First-principles data

N_O point defect close to the interface of amorphous SiO2 on amorphous InGaZnO4, 6.5 Å deep in the a-InGaZnO4 layer measured from interface 1, bonded to 1 Ga, 1 In and 1 Zn; DFT (r2SCAN) (remark: one site in one model; the glass itself may hold the carrier; includes a wider rearrangement of the stack; a lower state of another sort isn't counted; not converged with the cell's size; an unsure charge correction; the same calculation in HSE06 missed its lab check); (+5/+4) charge transition level above the a-InGaZnO4 VBM: 1.05 eV